LuTaO₄ (lutetium tantalate) in P2/c (under uniaxial strain of +1.6% in the [010] direction) was studied in HSE06, where its longest Lu–neighbour distance in the first coordination sphere equals 3.063 Å and its ⟨ε_⊥⟩ equals -0.299 %.
ordered Ta₀.₅Nb₀.₅Mo in Pm was studied in PBEsol, where its bulk resistivity at room temperature equals 5 μΩ-cm.
Lu4Au3Li in P4/mmm was studied in HSE06, where its theoretical energy band gap equals 0.0 eV.
Within GFN1-xTB (tight binding), MnP-type nickel monosilicide in Pnma (under uniaxial strain of -2% in the [100] direction) (remark: doubtful: it relaxed to a cell whose proportions differ from the given one's by over 8%) is found to have a strain energy of 1.839 meV per atom and a uniaxial stress (tension positive) of -1.284 GPa.
WVSe₃Te in P3m1 was studied in HSE06+D3(BJ), where its single-crystal elastic constant C44 equals 27.81 GPa, its maximum local spin moment equals 1.143 μB and its Poisson's ratio (Hill) equals 0.216.
Within DSH, NaKCsP in P3̄m1 is found to have a theoretical energy band gap of 1.2 eV.
Within PBEsol, Ca4AsSbO in I4mm (+0.8% biaxial strain in the (100) plane) is found to have an average volume per atom of 24 Å³/atom.
AlCdIrTi in F4̄3m was studied in r2SCAN, where its average volume per atom equals 16 Å³/atom.